Calculated properties

According to PBE, TiGeO4 (I4_1md, no. 109) (remark: doubtful: the cell and its end members may not have kept one structure) has an E_mix (ref. GeO2 and TiO2, both P42/mnm) of 38.73 meV/atom.
At the rigid-ion Morse (force field) level, TiGe3O8 (Immm) (remark: doubtful: the cell and its end members may not have kept one structure) shows an E_mix (ref. GeO2 and TiO2, both P42/mnm) of 8.371 meV/atom.